compound	symmetry	method	average volume per atom [Å3/atom]
LuSiGeTaO8	I-4m2	SevenNet-0 (machine-learned potential)	11.5